Simulation summary

DFT (r2SCAN) gives NiIrCu in No. 63 a shortest Ni–Cu distance of 2.49 Å and a shortest Ni–Ir distance of 2.57 Å.
DFT (r2SCAN) gives Sr2NiNpS5 in No. 36 a shortest Ni–S distance of 2.24 Å, a shortest Np–S distance of 2.63 Å and a shortest Sr–S distance of 2.96 Å.
r2SCAN+rVV10 predicts that Al3AsTe3 in No. 8 has a shortest Al–As distance of 2.47 Å and a shortest Al–Te distance of 2.53 Å.
r2SCAN+rVV10 gives Rb4AgU3S8 in R-3m a shortest U–S distance of 2.74 Å, a shortest Ag–S distance of 2.87 Å and a shortest Rb–S distance of 3.24 Å.
DFT (r2SCAN) gives Y5Ir2Au in No. 140 a shortest Y–Ir distance of 2.84 Å and a shortest Y–Au distance of 3.22 Å.
DFT (r2SCAN) gives Mg2HfFe9 in R-3m a Fe–Fe nearest-neighbor distance of 2.45 Å, a shortest Hf–Fe distance of 2.85 Å and a shortest Mg–Fe distance of 2.85 Å.
DFT (r2SCAN) predicts that BaAu2GaSn in No. 129 has a shortest Au–Ga distance of 2.60 Å, a shortest Au–Sn distance of 2.88 Å and a shortest Ba–Au distance of 3.51 Å.
r2SCAN+rVV10 predicts that B4O5F2 in No. 12 has a shortest B–F distance of 1.35 Å and a shortest B–O distance of 1.35 Å.
DFT (r2SCAN) predicts that Mg3CrRh4 in No. 123 has a shortest Cr–Rh distance of 2.62 Å and a shortest Mg–Rh distance of 2.62 Å.
DFT (r2SCAN) gives HgIn in No. 166 a shortest Hg–In distance of 3.04 Å.
DFT (r2SCAN) gives Pb(N3)Cl in No. 11 a N–N nearest-neighbor distance of 1.16 Å, a shortest Pb–N distance of 2.75 Å and a shortest Pb–Cl distance of 2.94 Å.
DFT (r2SCAN) predicts that TiNiIn5 in No. 123 has a shortest Ni–In distance of 2.69 Å, an In–In nearest-neighbor distance of 2.93 Å and a shortest Ti–In distance of 3.06 Å.
DFT (r2SCAN) gives SrCaAs2O7 in No. 2 a shortest As–O distance of 1.66 Å, a shortest Ca–O distance of 2.28 Å and a shortest Sr–O distance of 2.50 Å.
DFT (r2SCAN) predicts that CaScMg6 in No. 187 has a Mg–Mg nearest-neighbor distance of 3.17 Å, a shortest Sc–Mg distance of 3.22 Å and a shortest Ca–Mg distance of 3.27 Å.
DFT (r2SCAN) predicts that LaPdAl3 in I4mm has a shortest Pd–Al distance of 2.49 Å and a shortest La–Al distance of 3.23 Å.
DFT (r2SCAN) predicts that HfTaCo in No. 46 has a shortest Ta–Co distance of 2.59 Å and a shortest Hf–Co distance of 2.65 Å.
DFT (r2SCAN) predicts that Sr3Pd16O32 in No. 2 has a shortest Pd–O distance of 1.96 Å and a shortest Sr–O distance of 2.54 Å.
DFT (r2SCAN) gives Ba3Mg2 in No. 164 a shortest Ba–Mg distance of 3.61 Å.
DFT (r2SCAN) predicts that Y2Ni4In3 in Cmce has a shortest Ni–In distance of 2.59 Å, a Ni–Ni nearest-neighbor distance of 2.59 Å and a shortest Y–Ni distance of 2.69 Å.
r2SCAN+rVV10 gives Cs2PS4 in P21/m a shortest P–S distance of 1.99 Å and a shortest Cs–S distance of 3.37 Å.
DFT (r2SCAN) predicts that Y3Au2In2 in Cmmm has an Au–Au nearest-neighbor distance of 2.78 Å, a shortest Au–In distance of 2.89 Å, a shortest Y–Au distance of 3.00 Å and a shortest Y–In distance of 3.32 Å.
DFT (r2SCAN) predicts that Y3Mg3PdSi2 in P-62m has a shortest Mg–Pd distance of 2.76 Å, a shortest Mg–Si distance of 2.81 Å and a shortest Y–Pd distance of 3.03 Å.
r2SCAN+U gives FrU(PO4)2 in P-3m1 a shortest P–O distance of 1.48 Å, a shortest U–O distance of 2.14 Å and a shortest Fr–O distance of 3.37 Å.
DFT (r2SCAN) predicts that Ta6NiAl2 in No. 189 has a shortest Ta–Ni distance of 2.48 Å and a shortest Ta–Al distance of 2.72 Å.